Calculations on a (010)-oriented ordered Mg0.4Cd0.6S surface (Imm2, No. 44) (thickness t = 10.2 Å) with HISS+SOC yield an ionization potential of 6.9 eV.
With GAM, we obtain for a (100)-oriented Ag2S2SnTe surface (Cmc21, No. 36) (thickness t = 12.3 Å) an ionization potential of 5.4 eV.
With HSE06, we obtain for a (11-20)-oriented Cd2SSe2Zn surface (P3m1, No. 156) (thickness t = 8.3 Å) an ionization potential of 6.4 eV.
Calculations on a slab model of the (001) surface of Mg2O3Zn (t_film ≈ 13 Å, surface ∥ parent {100}_cubic, outermost Zn → Hg) with HSE12s yield an ionization potential of 3.2 eV.
Calculations on a (10-10)-oriented O2SrZn surface (P3121, No. 152) (thickness t = 16.3 Å) with MS1 yield an ionization potential of 4.3 eV.
With HISS, we obtain for a two-dimensional crystal of Mo3S5Te (Cm, No. 8) (2 layers thick) (remark: doubtful) an ionization potential of 5.0 eV.
Calculations on a (001)-oriented AsIrTe surface (P21/c, No. 14) (thickness t = 15.5 Å) with PBEsol yield an ionization potential of 4.9 eV.
With HSE06, we obtain for a two-dimensional crystal of ordered W0.5Mo0.5S0.5Se1.5 (remark: doubtful) an ionization potential of 5.9 eV.
Experimentally, AsGa (F-43m) has an ionisation energy of 5.54 eV ((100) face, average over various surface reconstructions). Calculations on a (100)-oriented AsGa surface (P42/mnm, No. 136) (thickness t = 10.4 Å) with HSEsol yield an ionization potential of 5.5 eV.
Calculations on a (110)-oriented Ba5Bi2O2 surface (C2/m, No. 12) (thickness t = 10.3 Å) with r2SCAN yield an ionization potential of 3.3 eV.
With PBEsol, we obtain for the (11-20) surface of InAlNSb (P3m1) (3.9 Å film) an ionization potential of 5.1 eV.
Calculations on a (110)-oriented ordered Cs0.2Rb0.8Br surface (I4/mmm, No. 139) (thickness t = 13.9 Å) with mBEEF yield an ionization potential of 6.2 eV.
With HSE06, we obtain for a (11-20)-oriented IORb3 surface (P63/mmc, No. 194) (thickness t = 7.7 Å) an ionization potential of 2.9 eV.
With HISS, we obtain for a (100)-oriented LaO4V surface (P4/nbm, No. 125) (thickness t = 8.6 Å) an ionization potential of 8.6 eV.
With r2SCAN, we obtain for the (100) surface of GeSi3 (Pmmn) (7.8 Å film, hydrogen-capped) an ionization potential of 4.8 eV.
Calculations on a slab model of the (0001) surface of Bi2Mg3 (t ≈ 14 Å, outermost Bi atoms replaced with As) with PBEsol yield an ionization potential of 5.4 eV.